Q: What does DFT (r2SCAN) give for a (V_O + 2H) defect near the interface of orthorhombic Hf0.5Zr0.5O2(100) on an amorphous SiO2 layer (3.0 Å into the orthorhombic Hf0.5Zr0.5O2 from interface 1) (remark: one site in one model; a metastable level in HSE06; the same calculation in HSE06 missed its lab check)?
A: The CTL (+2/+1) relative to the o-Hf0.5Zr0.5O2 VBM is 3.98 eV and the CTL (+1/0) relative to the o-Hf0.5Zr0.5O2 VBM is 1.51 eV.